Crystal; Symmetry; System; Theory; Density of states within about 0.4 eV of the Fermi level [states/eV per atom]
monoclinic CoRu8; C2/m, monoclinic; -; r2SCAN; 1.089
MoIrSi; Pnma; Al substituting for Si, 1 in 8; HISS; 0.251